Calculated properties

Co₂NiB (space group I4̄, tetragonal) | HISS | electronic density of states near the Fermi level (within about 0.4 eV) 0.172 states/eV per atom | spin polarization near the Fermi level 13.24 % | largest local spin magnetic moment μ_spin 2.139 μB
Ba₃SrBi₂S (space group Immm, orthorhombic) | r2SCAN+SOC | harmonic mean of the directional hole effective masses 0.208 m_0
GaAlGe, (110) film, ca. 11 Å thick, in the ordered crystal's own setting, outermost Al sites occupied by Cd | HSE | calculated Eg 0.00 eV
ScCoSn4 (space group Fmmm), Zn substituting for Co, 1 in 4 | WC | electronic density of states near the Fermi level (within about 0.4 eV) 0.590 states/eV per atom
Mn₂CoSi (space group Pmmm, orthorhombic), Ni replacing Si, 1 in every 8 substituted | MACE-MPA-0 (machine-learned potential) | substitutional energy 1.73 eV
Ru2Co3 (space group C2/m), (100) surface, 7.2 Å film | HSE (remark: doubtful: it includes the strain energy of another functional's geometry) | surface formation energy 2.39 J m⁻²
BaHfSe3 (space group Cmcm), (001) surface, 10.4 Å film | HLE16 | valence band maximum below the vacuum level 5.82 eV
Pd₂Ge₃ (space group Pnma, orthorhombic), Co replacing Pd (6-fold site), dopant: Co, 6.25% | HISS | electronic density of states near the Fermi level (within about 0.4 eV) 0.184 states/eV per atom
Cs₂BaThS₄ (space group P2/m, monoclinic), As replacing S (next to 1 Th), dopant: As, 6.25% | r²SCAN | length of lattice vector a 7.828 Å | lattice constant b 4.379 Å | lattice constant c 8.505 Å | average nearest-neighbor distance at the doped site 2.985 Å | ΔV_atom/V_atom 1.001 %
Pt₄AgZn₅ (space group P4/mmm, tetragonal), neutral vacancy on the Ag sublattice, vs. pure elements, 40 atoms/cell | MACE-MPA-0 (machine-learned potential) | E_f 0.57 eV
Pt2CuGa (space group I4/mmm), (100) surface, 6.0 Å film | HISS+SOC (remark: doubtful: it includes the strain energy of another functional's geometry) | surface formation energy 1.84 J m⁻²
CaMg₂AsSb (space group P3m1, trigonal), (112̄0) surface plane, thickness t = 11.2 Å | GGA-PBEsol | valence band maximum below the vacuum level 4.35 eV
Sr₃MgV₂O₉ (space group P3̄m1, trigonal), Si replacing vanadium, 1 in every 6 substituted | HSE (remark: doubtful: it includes the strain energy of another functional's geometry) | substitutional energy 1.71 eV
Ge₄SSe₂Te (space group Pm, monoclinic), sheet, 2-layer | DFT-LDA | calculated minimum direct band gap 1.107 eV
AuO (space group I4₁/a, tetragonal), (110) surface plane, thickness t = 12.0 Å | MS0 (remark: doubtful: it includes the strain energy of another functional's geometry) | surface formation energy 0.58 J m⁻²
FeOs₃In₁₂ (space group Amm2, orthorhombic) | TM (remark: doubtful: it includes the strain energy of another functional's geometry) | formation energy 0.04 eV per atom
Ca₆O₅F (space group C2/m, monoclinic), (010) surface plane, thickness t = 10.1 Å | AM05 (remark: doubtful: it includes the strain energy of another functional's geometry) | surface formation energy 1.41 J m⁻²
Sr₂SnGe₂ (space group P4/mbm, tetragonal), neutral vacancy on the Sn sublattice, vs. pure elements, 30 atoms/cell | GGA-PBEsol (remark: doubtful: the cell's symmetry or starting geometry may have kept it from a lower structure) | E_f 1.61 eV
MgCu₂Zn₄ (space group R3̄m, rhombohedral), (0001) surface plane, thickness t = 18.5 Å | r²SCAN | surface formation energy 1.13 J m⁻²
ZnGeN2 (space group R3m), neutral Ge vacancy, 28-atom cell | LAK (remark: doubtful) | cell spin magnetic moment 2.071 μB
GeSi₃ (space group P4̄m2, tetragonal), neutral vacancy on the Ge sublattice (site 1 of 2), Si-rich case, periodic cell with 48 atoms | PET-OMat-S (machine-learned potential) (remark: doubtful: a label or description may not fit the structure that was computed) | E_f 2.75 eV
Ca₂MgS₃ (space group P3̄m1, trigonal), (112̄0) surface plane, thickness t = 9.7 Å | HSE | surface formation energy 0.92 J m⁻²
HfTiGe₂O₈ (space group Imm2, orthorhombic), neutral vacancy on the Ge sublattice (site 1 of 2), periodic cell with 24 atoms | r²SCAN | largest local spin magnetic moment μ_spin 0.614 μB
Mg₄VO₅ (space group I4/m, tetragonal) | GGA-PBEsol (remark: not the ground state) | net magnetization 0.30 μB per atom
InBiO₂ (space group P6₃/mmc, hexagonal), (101̄0) surface plane, thickness t = 11.6 Å | r²SCAN | mean nearest-neighbour distance 2.218 Å | vertical distance between the film's topmost and bottommost nuclei 10.62 Å | shortest interatomic distance 2.112 Å
Co5Pd (space group P4/mmm), (110) surface, 5.4 Å film | AM05 | net magnetization 1.53 μB per atom
Ti₃VSi₂Ge₂ (space group Pmmm, orthorhombic), neutral vanadium-on-Ti antisite defect (site 2 of 3), vs. pure elements, 32 atoms/cell | PET-OMat-S (machine-learned potential) | E_f 0.59 eV
Fe₄CoPt₃ (space group I4/mmm, tetragonal), (100) surface plane, thickness t = 9.4 Å | HISS (remark: doubtful: the cells may be in different spin or electronic states, so their differences needn't come from the stated change) | net magnetization 2.06 μB per atom
PtSn4-type IrSn₄, (010) surface plane, thickness t = 11.5 Å | GGA-PBEsol | work function 4.25 eV
IrCoCuSi (space group F-43m), Pd substituting for Cu, 1 in 8 | r2SCAN+rVV10+SOC | substitutional energy 1.16 eV
Cs4O5At (space group I4), neutral Cs vacancy, 30-atom cell | r²SCAN | average outward displacement of the defect's nearest neighbors 0.195 Å | largest displacement of a host atom 0.430 Å
Hg₅SeTe₄ (space group I4̄, tetragonal), (100) surface plane, thickness t = 5.1 Å | HSE | valence band maximum below the vacuum level 5.76 eV